PET-OMAD-S (machine-learned potential) gives orthorhombic Ru<sub>5</sub>AuGa<sub>6</sub> in Immm (remark: without LO-TO splitting) a top optical phonon of 252 cm⁻¹. PET-OMat-S (machine-learned potential) gives lanthanum replacing actinium in monoclinic K<sub>2</sub>AcBiSe<sub>4</sub> in P2/m (1/4 substitution) a substitution energy of -0.1 eV.